Compound & Space group & Method & Conduction-band effective mass [mₑ] \\
\hline
CdHgS3Zn & P3m1 & PBEsol & 0.07 \\
KLiMgTe2 & P3m1 & PBEsol & 0.20 \\
cesium orthoborate (Cs3BO3) & P6_3/m & r²SCAN & 0.87 \\
HgMgTe5Zn3 & R3m & PBEsol+D3 & 0.07 \\
PbZn5S4Te2 & Cm & r²SCAN+rVV10 & 0.38 \\
BaBrIO4 & Aea2 & SOGGA & 0.70 \\
Al2CaMg2Se6 & P1 & BLYP & 0.32 \\
YAuSTe & R-3m & r²SCAN+D3(BJ) & 0.51 \\